Q: What does DFT (PBEsol) give for YNiSb (F-43m) (-1.6% biaxial strain in the (001) plane)?
A: The energy relative to the unstrained cell is 8.690 meV/atom.

Task: estimate the HSE06 hybrid DFT result for Rh3VAs4 (Pm).
Answer: calculated band gap 0.00 eV

Task: estimate the rev-vdW-DF2 result for triclinic C14H16Cl2N2O6 (P-1) (+1.2% biaxial strain in the (100) plane).
Answer: calculated band gap 1.44 eV

Q: What does DFT (PBEsol) give for Ti3Co13 (P-6m2)?
A: The energy of formation is -0.19 eV per atom.

Q: What does r2SCAN meta-GGA give for monoclinic C3H9Br2IS (C2/c) (at 4 GPa)?
A: The lowest optical phonon at the zone centre (negative if imaginary) is 26.38 cm⁻¹.

Q: What does r2SCAN meta-GGA give for Y2ZrP3 (P-3m1)?
A: The density is 4.728 g/cm³, the mean distance to the nearest neighbour is 2.746 Å, the lattice constant a is 3.903 Å, the lattice constant c is 9.638 Å and the mean distance from the P site to its 6 nearest neighbours is 2.768 Å.

Q: What does PET-MAD-S 1.6 (machine-learned potential) give for hexagonal NaAuSe (P6_3/mmc)?
A: The lowest optical phonon at the zone centre (negative if imaginary) is 27.01 cm⁻¹.

Q: What does PET-OMAD-S (machine-learned potential) give for Cu12Zn3Sn (P4/mmm) (remark: without LO-TO splitting)?
A: The top optical phonon is 230 cm⁻¹.

Q: What does vdW-DF2 give for hexagonal YPd2Al (P6_3/mmc) (+1% biaxial strain in the (0001) plane)?
A: The density of states within about 0.2 eV of the Fermi level is 0.541 states/eV per atom.

Task: estimate the r²SCAN+D3(BJ) result for HfSe3 (P21/m) (+1.5% uniaxial strain along [010]).
Answer: energy relative to the unstrained cell 2.131 meV/atom and uniaxial stress, positive in tension 1.963 GPa

Task: estimate the HSE06 hybrid DFT result for Sr2RuCuZn6 (C2/m).
Answer: volume 21.3 Å³ per atom

Q: What does HSE06 hybrid DFT give for cubic HfFe4Zr (F-43m) (+2% uniaxial strain along [001])?
A: The net moment is 1.31 μB per atom.